Computed values

## CdZnS2 (space group P-4m2), +2.25% biaxial strain in the (001) plane
Stillinger-Weber (force field) results
volume: 22.7 Å³ per atom